DFT results

Sr-terminated SrHfO3(101) (orthorhombic perovskite type) with a Mo(110) overlayer was studied in r²SCAN+rVV10, where its interfacial distance equals 2.44 Å. a Mn gate electrode on HfSiO4 was studied in r2SCAN (remark: a learned potential made the glass), where its work function of the metal surface exposed by separating the interface equals 4.31 eV and its work of separation with slabs frozen at the interface geometry equals 1.63 J/m^2. Co2Si(001)/CaO(100) was studied in r²SCAN+rVV10 (remark: this method failed a lab check: work of separation), where its ideal work of separation (W_sep) equals 0.945 J/m^2. Within r2SCAN, InAs(110) contacted by Mg is found to have a specific interfacial energy of -0.404 J/m^2.